Task: estimate the DFT (r2SCAN) result for Ca4Ag3In (Pmm2).
Answer: interband imaginary permittivity ε″ at 0.5 eV 88, interband imaginary permittivity ε″ at 0.75 eV 47, interband imaginary permittivity ε″ at 1 eV 25, interband imaginary permittivity ε″ at 1.25 eV 19, interband imaginary permittivity ε″ at 1.5 eV 17 and interband imaginary permittivity ε″ at 2 eV 8.9